an isolated pair of neutral S and Ti atoms, lowest electronic state found, head-on collision, by centre-of-mass energy by scalar-relativistic CCSD(T) (remark: not checked against measurements) -> apsis of the collision at 1000 eV 0.4568 angstrom, apsis of the collision at 3000 eV 0.2987 angstrom
an isolated pair of neutral Rb and I atoms, lowest electronic state found, head-on collision, by centre-of-mass energy by scalar-relativistic ωB97M-V (remark: not checked against measurements) -> apsis of the collision at 1 eV 2.265 angstrom, apsis of the collision at 3 eV 2.159 angstrom, apsis of the collision at 10 eV 1.929 angstrom, apsis of the collision at 30 eV 1.616 angstrom, apsis of the collision at 100 eV 1.261 angstrom, apsis of the collision at 300 eV 0.960 angstrom